Computed values

We ran r²SCAN+rVV10 on CaGa2Te4 [Cccm] and found that its shear modulus is 17.8 GPa, its Young's modulus is 44.9 GPa, its Poisson ratio is 0.26, its density is 5.26 g/cm³, its hydrostatic bulk modulus is 30.6 GPa and its universal anisotropy index is 1.2.